Computed values

Ti5Sn4 in P6_3/mcm, neutral titanium vacancy (VTi) (7-fold site), supercell of 36 atoms by optPBE-vdW → density of states within about 0.4 eV of the Fermi level 0.873 states/eV per atom
Ba2LaRh in P4/nmm, (100)-oriented surface, 8.2-Å-thick slab by r2SCAN+rVV10 → surface energy 0.68 J/m2
orthorhombic BaTiO3, substitutional ruthenium impurity at the titanium site (RuTi), 1 of 6 replaced by GGA-PBEsol → substitution energy 6.71 eV
Mg3TiZn8 in P3m1 by r²SCAN → density of states within about 0.4 eV of the Fermi level 0.468 states/eV per atom
TaCuZn2 in P4mm, substitutional indium impurity at the zinc site (InZn) (next to 4 Ta and 8 Zn), 1 of 16 replaced by HSE → substitution energy 0.29 eV
Au5Ga2Sn2 in P-1 by HSE → density of states within about 0.4 eV of the Fermi level 0.282 states/eV per atom
V6SiC3 in P2_1/m, neutral vanadium vacancy (Vac_{V}) (site 3 of 6), supercell of 40 atoms by r²SCAN → largest shift of a host atom 0.202 Å
Ba8Sr6Ir in R-3, Rb substituting for Ba (12-fold site), 1 in 16 by GGA-PBEsol → substitution energy 0.30 eV
Sc4HfCu5 in P4/mmm by GGA-PBEsol → density of states within about 0.2 eV of the Fermi level 0.826 states/eV per atom, shear modulus (Hill average) 42.44 GPa, Young's modulus (Hill average) 112.0 GPa, elastic constant C11 140.2 GPa, elastic constant C12 88.67 GPa, elastic constant C13 81.02 GPa
Sr4SbBr5 in C2/m by r²SCAN → shortest distance between two atoms 3.069 Å
ZrNi4P2 in P4_2/mnm, neutral nickel-on-phosphorus antisite (NiP), supercell of 28 atoms by HSE → density of states within about 0.4 eV of the Fermi level 0.524 states/eV per atom
RbMgRhCl6 in P312, (11-20)-oriented surface, 6.2-Å-thick slab by HSE → electron affinity 5.39 eV
La3Fe2B2N3 in I4/mmm, (100) surface, 3.6 Å film by r²SCAN → work function 2.40 eV
HfNi6Ge6 in P6/mmm, (10-11)-oriented surface, 11.4-Å-thick slab by GGA-PBEsol → surface energy 1.48 J/m2
HfCu2Al in P6_3/mmc, substitutional germanium impurity at the aluminum site (GeAl), 1 of 8 replaced by HSE → density of states within about 0.4 eV of the Fermi level 0.264 states/eV per atom
VRh2Ga in P4/mmm, Au substituting for Rh, 1 in 16 by MS-B86bl → density of states within about 0.4 eV of the Fermi level 0.595 states/eV per atom
Ti5NbAl2C4 in P-3m1 by MACE-MPA-0 (machine-learned potential) → formation energy -0.78 eV/atom
TiVO4 in P2_1/m, (010)-oriented surface, 5.5-Å-thick slab by HISS (remark: doubtful) → electron affinity 4.20 eV
IrRh2 in I4_1/amd, (001)-oriented surface, 17.1-Å-thick slab by HSE → density of states within about 0.2 eV of the Fermi level 0.925 states/eV per atom
Te4O9 in R-3, substitutional lithium impurity at the tellurium site (LiTe) (6-fold site), 1 of 8 replaced by rev-vdW-DF2 (remark: doubtful: the moment doesn't fit the electron count, so bands are partly filled on this k-mesh) → net spin moment of the cell 0.788 μB, largest spin moment on one atom 0.044 μB
Sn4Si4C3Ge5 in P1, substitutional bismuth impurity at the germanium site (BiGe) (site 1 of 5), 1 of 10 replaced by OFR2 (remark: doubtful: it includes the strain energy of another functional's geometry) → substitution energy 1.57 eV
TiWCu in P4/nmm, (100)-oriented surface, 7.8-Å-thick slab by EAM (force field) → surface energy 2.09 J/m2
Hf2Nb2WC5 in R3m, neutral niobium vacancy (VNb) (site 1 of 2), supercell of 40 atoms by r²SCAN → density of states within about 0.4 eV of the Fermi level 0.200 states/eV per atom
HfRh4Zn2Ga in P4/mmm, neutral hafnium vacancy (VHf), 32-atom cell, μi = μi(pure element) by r²SCAN → formation energy 4.96 eV
BaIr2B2 in I4/mmm, (101)-oriented surface, 11.1-Å-thick slab by HSEsol → work function 4.42 eV
HgGaTeI in P3m1 by HSE06+D3 → mean electron effective mass 0.14 m_e
Hg2SnSiAs4 in I-4, (100)-oriented surface, 6.0-Å-thick slab by HISS → calculated smallest direct gap 1.779 eV
AgCu5 in Amm2, (010)-oriented surface, 3.9-Å-thick slab by HSE → work function 4.30 eV
Ti4As3 in I-43d, substitutional scandium impurity at the titanium site (ScTi), 1 of 16 replaced by r²SCAN → density of states within about 0.4 eV of the Fermi level 0.730 states/eV per atom
ZnMn3O7 in R-3 by r2SCAN0 (remark: not the ground state) → calculated widest gap near the Fermi level 4.734 eV, calculated gap between filled and empty levels 4.734 eV, largest spin moment on one atom 2.757 μB
NaCN4H3O in Pmma, atomically thin sheet, 1 monolayer by DFT-LDA → ionization energy 6.77 eV
CaPd3Au2 in R-3m by AM05 (remark: doubtful: it includes the strain energy of another functional's geometry) → formation energy -0.34 eV/atom